Calculated properties

crystal, symmetry, method, result
intermetallic Mg6Ni2Rh, "Immm, #71", r²SCAN, absorptive part of the interband relative permittivity at 0.5 eV 103; absorptive part of the interband relative permittivity at 0.75 eV 44; absorptive part of the interband relative permittivity at 1 eV 30; absorptive part of the interband relative permittivity at 1.25 eV 23; absorptive part of the interband relative permittivity at 1.5 eV 22; absorptive part of the interband relative permittivity at 2 eV 16
intermetallic Sc6Pt5In, "Cmmm, #65", r²SCAN, absorptive part of the interband relative permittivity at 0.5 eV 77; absorptive part of the interband relative permittivity at 0.75 eV 42; absorptive part of the interband relative permittivity at 1 eV 22; absorptive part of the interband relative permittivity at 1.25 eV 14; absorptive part of the interband relative permittivity at 1.5 eV 10; absorptive part of the interband relative permittivity at 2 eV 7.2
Y3MgN (yttrium magnesium nitride), "Pm-3m, #221", r²SCAN, absorptive part of the interband relative permittivity at 3 eV 13; absorptive part of the interband relative permittivity at 5 eV 4.2
intermetallic IrPd, "Pmmn, #59", r²SCAN, absorptive part of the interband relative permittivity at 3 eV 13; absorptive part of the interband relative permittivity at 5 eV 4.8
Y6AsP3Se2, "C2/m, #12", r²SCAN, absorptive part of the interband relative permittivity at 3 eV 8.3; absorptive part of the interband relative permittivity at 5 eV 8.7
intermetallic IrCu4Zn4, "I4/mmm, #139", r²SCAN, absorptive part of the interband relative permittivity at 3 eV 9.8; absorptive part of the interband relative permittivity at 5 eV 7.9
intermetallic Cu5Ag2, "C2/m, #12", r²SCAN, absorptive part of the interband relative permittivity at 3 eV 6.0; absorptive part of the interband relative permittivity at 5 eV 5.2
intermetallic Ba2CaPt9, "R-3m, #166", r²SCAN, absorptive part of the interband relative permittivity at 0.5 eV 56; absorptive part of the interband relative permittivity at 0.75 eV 35; absorptive part of the interband relative permittivity at 1 eV 45; absorptive part of the interband relative permittivity at 1.25 eV 32; absorptive part of the interband relative permittivity at 1.5 eV 37; absorptive part of the interband relative permittivity at 2 eV 21